[DFT-r2SCAN] Cu1 Hf2 In1 O6 (R3, #146): volume = 12 Å³ per atom